DFT results

DFT-r2SCAN gives CsPaV2O7 (P4/mmm) a size of the spin moment per vanadium atom with spin-orbit interaction included of 0.62 Bohr magnetons.

r2SCAN+U gives Sr2BiCoO6 (I4/m) a size of the spin moment per cobalt atom with spin-orbit interaction included of 2.93 Bohr magnetons.

DFT-r2SCAN predicts that NaYb2OsO6 (Pmn21) has a size of the spin moment per ytterbium atom with spin-orbit interaction included of 0.72 Bohr magnetons, a size of the spin moment per osmium atom with spin-orbit interaction included of 1.19 Bohr magnetons and a net μ_spin (SOC) of 1.09 μB per formula unit.

DFT-r2SCAN predicts that YFeSn3 (Cmmm) has a size of the spin moment per iron atom with spin-orbit interaction included of 2.25 Bohr magnetons.

r2SCAN+rVV10 predicts that U3Tl2Po6 (C2/m) has a size of the spin moment per uranium atom with spin-orbit interaction included of 2.50 Bohr magnetons.

DFT-r2SCAN predicts that MnRhPtGa (Pmmm) has a size of the spin moment per manganese atom with spin-orbit interaction included of 3.99 Bohr magnetons.

DFT-r2SCAN predicts that LiPu2Nb3N6 (C2/m) has a size of the spin moment per plutonium atom with spin-orbit interaction included of 3.75 Bohr magnetons.

DFT-r2SCAN gives Tl2Zn3RhF12 (C2/m) a size of the spin moment per rhodium atom with spin-orbit interaction included of 0.56 Bohr magnetons and a net μ_spin (SOC) of 0.97 μB per formula unit.